First-principles data

the aqueous cleavage of the Si-C bond of Si(OH)3-CH3 (a cluster model of a low-k organosilicate) by F⁻, 6 further explicit waters, etchant at 1 mol/L, associative path by ωB97M-V/SMD//B3LYP-D4 (remark: this method missed its lab check; the change with temperature is unreliable) -> maximum Gibbs energy rise from the reactants or any minimum to a later transition state at 80 °C 163.4 kJ/mol, log10(k_Eyring/s⁻¹) per bond at 80 °C with 1 mol/L etchant -11.3
the reaction Si2H6* → 2 SiH3* on Mo(110) precovered with 2.3 (Cp) per nm², 1.75 nm² cell by rev-vdW-DF2 (remark: this method missed its lab check on clean surfaces' barriers; an adsorbed state may be short-lived; it may split as it lands; the path may rise further; only an estimate, as no saddle converged; the top lies below the separated reactants or products) -> forward barrier Ea,fwd, referenced to the adsorbed reactant -0.02 eV
hafnium zirconium oxide HfZrO₄ (Pc, monoclinic), C_{O} defect, on the O sublattice with 1 Hf and 2 Zr neighbours, average bond length 2.11 Å, total magnetization 1 μB for q = +1 and 0 μB for q = 0, in a metastable structure at q = +1 by r2SCAN + one-dimensional multiphonon theory with HSE06 coupling (remark: one charge is never the lowest (negative U); other routes probably dominate; depends on where the coupling is taken; such values missed their lab check badly, and real capture can be far faster) -> electron capture cross-section σn at 300 K via direct multiphonon emission, defect charge q = +1 before capture 1.1e-17 cm²
C (Fd-3m), Be on C's site next to O on C's site, charge +1, spin 1/2, about Cs symmetry, nucleus: C with 3 C at 1.50 to 1.51 Å and 1 Be at 1.75 Å, with the most spin by hybrid DFT (HSE06) -> ¹³C isotropic hyperfine parameter a_iso 70.7 MHz, b(¹³C) (where A∥ = a + 2b) 39.7 MHz, net unpaired spin inside the atomic Voronoi polyhedron 0.320 electrons, site-projected net spin of s character (PAW sphere) 0.017 electrons, p-projected spin magnetization within the atom's PAW sphere 0.214 electrons
polar o-phase (Pca21) ZrO₂ (011) film with 8 layers of metal ions and vacuum on both sides, c as the polar axis, 1 surface oxygen exchanged one-for-one for NH on each side per 38 Å² cell by r2SCAN+rVV10 (remark: not checked against measurements; it may have no barrier to the lower form; sensitive to the arrangement of H; only metastable; the k-mesh can miss a band edge) -> electron affinity of the P+ face measured from the bulk EC 1.20 eV, χ (bulk CBM, P⁻ surface) 2.27 eV
wurtzite GaN (P6₃mc, hexagonal), Beᵢ-Mn_{Ga} pair, charge +1, spin 5/2, about Cs symmetry, nucleus: Ga with 4 N at 1.91 to 2.00 Å and 1 Be at 2.61 Å, 3.49 Å from the atom with the most spin, mean of 2 alike by r2SCAN on HSE06 geometries -> CQ(⁶⁹Ga) 20.9 MHz, net unpaired spin inside the atomic Voronoi polyhedron 0.007 electrons
gaseous AgCl(N2), name: chloro(dinitrogen)silver by binary-encounter-Bethe (BEB) theory on G0W0 levels//ωB97X-D3(BJ) (remark: not checked against measurements) -> electron-impact TICS at 10 eV 0.0504 Å², electron-impact TICS at 12 eV 0.852 Å², electron-impact TICS at 15 eV 2.36 Å², electron-impact TICS at 20 eV 4.78 Å², electron-impact TICS at 30 eV 8.40 Å², electron-impact TICS at 50 eV 11.4 Å²
the gas-phase ligand exchange SiHCl3 + SiH4 → SiH2Cl2 + SiH3Cl by CCSD(T)//ωB97X-D3(BJ) (remark: not checked against measurements) -> reaction enthalpy ΔHr (298 K) 7.1 kJ/mol
SiMe2(NMe2)2 adsorbed on α-cristobalite SiO2(101) with 4.9 F per nm², non-dissociative adsorption, θ = 0.61 nm⁻² by r2SCAN+rVV10 -> E_def(surface) 1.68 eV, deformation energy of the adsorbate 0.46 eV, interaction energy between the deformed adsorbate and the deformed surface -2.73 eV, Ec^nl contribution to E_ads -0.51 eV
clean Al(111) + 4.8 F/nm², recoil ejection of F from the surface, single recoil event of 8.143 eV, outermost F knocked outward at 0° to the surface normal, 1 F-Al bond to the substrate, 0.83 nm² supercell at 0 K by r2SCAN molecular dynamics -> spin moment inside the atomic spheres of the fluorine at 6.19 fs 0.00 Bohr magnetons, spin moment inside the atomic spheres of the fluorine at 13.65 fs 0.00 Bohr magnetons, spin moment inside the atomic spheres of the fluorine at 21.34 fs 0.00 Bohr magnetons, spin moment inside the atomic spheres of the fluorine at 32.72 fs 0.38 Bohr magnetons, spin moment inside the atomic spheres of the fluorine at 46.11 fs 0.46 Bohr magnetons, spin moment inside the atomic spheres of the fluorine at 58.33 fs 0.49 Bohr magnetons
Sb atom inserted into amorphous Ru₈₀P₂₀, optimized from starting points in the largest free-volume pockets, avg. over sites by RPBE on r2SCAN geometries (remark: not checked against measurements; a learned potential made the glass) -> solution energy referenced to bulk Sb 0.95 eV
amorphous In-Ga-Zn oxide (In:Ga:Zn = 1:2:1), O atom (bonded to 1 In, 1 Ga and 1 Zn; 3.73 Å from the defect) at an O vacancy (charge +2; the missing O was bonded to 1 In, 1 Ga and 2 Zn; nearest metals Ga at 2.5 Å, In at 2.6 Å, Zn at 2.6 Å, Zn at 3.4 Å and Ga at 3.5 Å) by HSE06 on r2SCAN geometries (remark: such values missed their lab check; a learned potential made the glass) -> ¹⁷O QCC (C_Q) 5.85 MHz
SiO₂ layer on Si(001) (model no. 2), Si dangling bond (backed by three Si, a centre of the Pb family) with added F near the interface, Si side of interface 2, d = 1.3 Å by hybrid DFT (HSE06) (remark: one site in one model; the site was built around H, so may be tight; a lower structure may be missing; not checked against measurements) -> detachment energy of fluorine as a free atom, with the charge state staying at 0 5.38 eV, E_bind (isolated F atom reference, EF = E_VBM(Si), > 0 if bound) 5.38 eV, fluorine binding energy referenced to the free atom for a Fermi level in the middle of the silicon band gap (positive when bound) 5.38 eV, binding energy relative to an isolated F atom with the Fermi level at the Si conduction band minimum (positive = bound) 4.98 eV
clean Cu(111) surface, W atom (in Cl3W; bonded to 3 Cl, and to 4 Cu of the surface) of the adsorbed product of the step WCl4* → WCl3* + Cl* (earlier: WCl5 dissociates at its bond to Cl), areal coverage of 1.14 per square nanometer by r2SCAN ΔSCF on r2SCAN+rVV10 geometries (remark: not checked against measurements; the product may have lower forms; about the mean of a spin-split line; less sure for a transition metal in a compound) -> shift in W 4f7/2 core ionisation energy (binding energy plus adsorbate-free surface work function) relative to tungsten attached to 6 F in WF₆ gas -8.93 eV, initial-state W 4f7/2 binding energy shift (vs. W bound to 6 F in gaseous WF₆, work function of the adsorbate-free surface added) -4.43 eV, final-state (FS) term of the W 4f7/2 CLS (ref. W bound to 6 F in WF₆ gas, adsorbate-free surface WF added) -4.50 eV
rock-salt MgO, Li_{Mg} defect, total magnetic moment 1 μB for q = 0 and 0 μB for q = -1 by hybrid DFT (HSE06) -> total mass-weighted distortion ΔQ (0/-1) 1.24 amu^½ Å, largest atom displacement on changing charge state, 0/-1 0.19 Å
2-atom Bi cluster on bare β-Si₃N₄(0001), most stable flat-lying geometry by r2SCAN+rVV10 (remark: the surface is metastable, as it has a lower form) -> r_min(Bi-Bi) within the cluster 3.14 Å, d_min to surface N 2.22 Å, total Bader charge of the cluster 0.93 e, net spin magnetisation of the cluster by Hirshfeld partitioning 0.0 Bohr magnetons, cluster adhesion energy referenced to the unrelaxed gas-phase cluster in its supported shape (positive means bound) 5.13 eV